Computed values

Hf4ZrNi5 [P4/mmm] by PET-OMat-S (machine-learned potential) => E_f -0.41 eV/atom
V₂CrMn [P4/mmm, #123] by PET-OMat-S (machine-learned potential) => E_f -0.20 eV/atom
Ca₂CoWO₆ [Fm3̄m, #225] by DFT-PBEsol (remark: doubtful: the cell isn't fully relaxed) => E_f -2.31 eV/atom
Pt4AgPdSi2 [Cm] by PET-OMAD-S (machine-learned potential) => E_f -0.45 eV/atom
TiVSi [P4/nmm, #129] by DFT-PBEsol => E_f -0.73 eV/atom
Mg5PdIn [P4/mmm] by vdW-DF-C09 => E_f -0.26 eV/atom
HfMoSi [Pnma, #62] by DFT (r2SCAN) => E_f -0.74 eV/atom
PtNO2F6 [Cmmm] by r2SCAN+D3(BJ) => E_f -1.04 eV/atom
Mg₃HfTi₂Pt₆ [Cmmm, #65] by MS-PBEl (remark: doubtful: it includes the strain energy of another functional's geometry) => E_f -0.97 eV/atom
rutile NbO₂ by DFT (LDA) (remark: doubtful: it includes the strain energy of another functional's geometry) => E_f -2.93 eV/atom; vs experiment: formation enthalpy = -190.9 kcal/mol (tetragonal, TiO2 type, 298 K)
PdHg₂Zn₂ [R3̄m, #166] by PET-OMat-S (machine-learned potential) => E_f -0.03 eV/atom
Ti₂Ag₃ [P4/nmm, #129] by DFT-PBEsol => E_f -0.02 eV/atom
TaIrCoZn [F4̄3m, #216] by hybrid DFT (HSE06) (remark: doubtful: it includes the strain energy of another functional's geometry) => E_f -0.56 eV/atom
Ti₂PSn [P6₃/mmc, #194] by vdW-DF2 => E_f -0.62 eV/atom
TiTaCr4 [F-43m] by SOGGA => E_f -0.14 eV/atom
MoRhNi₂ [P4/mmm, #123] by RPA@PBEsol (remark: doubtful: it includes the strain energy of another functional's geometry) => E_f -0.01 eV/atom
CrCu₅As [P4/mmm, #123] by PET-OMat-S (machine-learned potential) (remark: not the ground state; doubtful: it relaxed to a cell whose proportions differ from the given one's by over 8%) => E_f 0.22 eV/atom
CrFeIr2 [P2/m] by PET-OMat-S (machine-learned potential) => E_f -0.16 eV/atom
C₁₈H₁₉F₂FeN₆O₃S₂ [Cc, #9] by r2SCAN+rVV10 (remark: doubtful: the run may have ended in a false, metastable or unconverged electronic or spin state) => E_f -0.27 eV/atom
CsRb₂Ag₃BiSb [R3m, #160] by DFT (r2SCAN) => E_f -0.40 eV/atom
CaSnBi₂O₈ [Imm2, #44] by MACE-MPA-0+D3(BJ) (machine-learned potential) => E_f -1.61 eV/atom
SnSiC4P8 [P-43m] by TM => E_f 1.52 eV/atom
Sn₆Ge₇C₃ [Pm, #6] by DFT-PBEsol => E_f 0.45 eV/atom
Hf2Ti2IrCu [P4/mmm] by DFT-PBEsol => E_f -0.40 eV/atom
LaZn₄Ga₂ [Cmmm, #65] by hybrid DFT (HSE06) => E_f -0.38 eV/atom
VSn₄ [I4̄2m, #121] by DFT (LDA) (remark: doubtful: it includes the strain energy of another functional's geometry) => E_f 0.03 eV/atom
Pd₇PbSb₂ [Fmmm, #69] by PET-OMat-S (machine-learned potential) => E_f -0.35 eV/atom
LaTiSbO6 [P312] by DFT (r2SCAN) => E_f -2.91 eV/atom
Mg₃Sn₄GeO₈ [Pm, #6] by r2SCAN+rVV10 => E_f -1.78 eV/atom
Zr₄Ni₄Si₃Ge [Pm, #6] by DFT-PBEsol => E_f -0.96 eV/atom
Fe₅Pt₆Pd [Cmmm, #65] by TM (remark: doubtful: it includes the strain energy of another functional's geometry) => E_f -0.19 eV/atom
LaPdInGa₂ [Imm2, #44] by DFT (r2SCAN) => E_f -0.75 eV/atom